Calculated properties

ordered Mg0.25Hg0.75S [Pm, #6] by DFT-PBEsol -> volume per atom 24.7 Å^3/atom
2H-Si0.5Ge0.5 by DFT-PBEsol -> volume per atom 21.4 Å^3/atom
Nb2SiC [P4/mmm, #123] by DFT-r2SCAN -> volume per atom 14.1 Å^3/atom
Ag2YInSe4 [I-4] by revPBE -> CBM effective mass 0.22 m_0
VNbS4 [Cmmm, #65] by DFT (LDA) -> average DOS within approximately ±0.2 eV of the Fermi level 0.734 states/eV per atom, spin polarisation of the electronic states near the Fermi level 9.22 %, maximum site-projected spin moment 0.181 μB
Nb2S5 [I4/mmm, #139] by MACE-MPA-0 (machine-learned potential) -> volume per atom 35.3 Å^3/atom
ordered Ge0.125Si0.875C [P3m1, #156] by DFT-r2SCAN -> hole eff. mass (directional harmonic avg.) 0.592 m_0
Ti2WCu3 [P3m1, #156], at 15 gigapascals by PET-MAD-S 1.6 (machine-learned potential) -> volume per atom 13.0 Å^3/atom
K4ZnBiAs [R3m, #160] by PET-OMAD-S (machine-learned potential) (remark: without LO-TO splitting) -> highest phonon wavenumber at q = 0 (without LO–TO splitting) 301 cm⁻¹
MgZn2O3 [C2, #5], C2 ordering, 50% unlike pairs by rigid-ion Morse (force field) -> volume per atom 11.8 Å^3/atom
titanium orthosilicate (TiSiO4) [I4_1md, #109], at 6 gigapascals by DFT-PBE -> volume per atom 9.1 Å^3/atom
La2CoTiO6 [Fm-3m] by DFT-PBEsol (remark: not the ground state) -> net magnetization 0.29 Bohr magnetons per atom
PbSi5C6 [P31m, #157] by RPBE -> hole eff. mass (directional harmonic avg.) 0.611 m_0
MnFeCoIn [F-43m, #216] by DFT-PBEsol -> net magnetization 1.35 Bohr magnetons per atom
ScCu2GaO4 [P2/m] by DFT-PBE -> ε(0) 13.2
IrCo [P6_3/mmc, #194] by rSCAN (remark: not the ground state) -> maximum site-projected spin moment 2.177 μB
GeSi9 [R3m], on the lattice of SnSi9 by DFT-HSE06 -> theoretical minimum vertical band gap 1.868 eV
gray tin (elemental tin), under uniaxial strain of +0.8% in the [001] direction by PBE+D3(BJ) -> average DOS within approximately ±0.2 eV of the Fermi level 0.065 states/eV per atom, energy relative to the unstrained structure 0.288 meV per atom, stress along the uniaxial loading direction (positive for tension) 0.309 GPa
V2CB [P4/mmm] by DFT-PBE -> theoretical energy gap 0.00 eV
AlInB2Sb4 [P-4m2], +2% biaxial strain in the (110) plane by PET-OMat-S (machine-learned potential) -> volume per atom 25.7 Å^3/atom
ordered ZnSe0.5Te0.5 [P-4m2, #115], under uniaxial strain of +2% in the [110] direction by DFT-PBE -> a-axis length 4.250 Å, unit cell dimension c 5.905 Å, ρ_calc 5.254 g/cm³, ⟨dNN⟩ 2.559 Å, shortest Te–neighbor distance in the first coordination shell 2.648 Å, largest Te–ligand distance in the first coordination shell 2.648 Å
MnFePd2 [P4/mmm, #123] by PET-OMat-S (machine-learned potential) (remark: not the ground state) -> bulk modulus B0 125 GPa
Hf2Zr2TiN5 [Immm, #71], -3% (010) biaxial strain, out-of-plane dimension fixed by PET-OMat-S (machine-learned potential) -> energy relative to the unstrained structure 44.17 meV per atom, mean in-plane normal stress in the tension-positive convention -22.58 GPa
Ba2AlAsSe6 [P4/mmm, #123] by DFT-PBE -> volume per atom 27.1 Å^3/atom